{"compound": "Mo thermal ALD on Mo(110) with Mo(CO)₆ as the precursor and HCHO as the co-reactant", "system": "doses: 10 Pa for 2 s then 100 Pa for 10 s, with 5 s purges", "method": "a mean-field microkinetic model on RPBE//rev-vdW-DF2 (worse than guessing on published processes)", "remark": "this model missed its lab check; the model has no sink for the precursor's carbon, so any that stays limits growth; saturation is unsure, as dense layers rebuild the surface; no growth of Mo, with solid C favoured; that may be false, as this functional puts deposition too far uphill", "net number of Mo atoms deposited per unit area per cycle at 100 °C [atoms/nm²]": 0.00, "net number of Mo atoms deposited per unit area per cycle at 300 °C [atoms/nm²]": 0.00, "net number of Mo atoms deposited per unit area per cycle at 400 °C [atoms/nm²]": 0.00}
{"compound": "MoI₄/Si₂Cl₆/H₂ thermal ALD of MoSi₂ (dosed in that order) on Si-terminated t-MoSi₂(112) (t = tetragonal)", "system": "doses: 10 Pa for 2 s then 100 Pa for 10 s then 100 Pa for 10 s, with 5 s purges", "method": "a mean-field microkinetic model on RPBE//rev-vdW-DF2 (worse than guessing on published processes)", "remark": "this model missed its lab check; growth from the precursor alone may be false; unlimited, CVD-like growth from an endless supply of gas, off the film's composition", "net number of Mo atoms deposited per unit area per cycle at 400 °C [atoms/nm²]": 2.5, "net number of Si atoms deposited per unit area per cycle at 400 °C [atoms/nm²]": 0.00}
{"compound": "thermal ALD of Mo3Si on Si-terminated Mo3Si(110) from MoO2Cl2, then Si2Cl6, then H2", "system": "doses: 10 Pa for 2 s then 100 Pa for 10 s then 100 Pa for 10 s, with 5 s purges", "method": "a mean-field microkinetic model on RPBE//rev-vdW-DF2 (worse than guessing on published processes)", "remark": "this model missed its lab check; some by-products' volatility is assumed; saturation is unsure, as dense layers rebuild the surface; self-limited growth, off the film's composition, with solid SiO2 favoured; not yet steady", "net number of Mo atoms deposited per unit area per cycle at 400 °C [atoms/nm²]": 0.25, "net number of Si atoms deposited per unit area per cycle at 400 °C [atoms/nm²]": 0.00}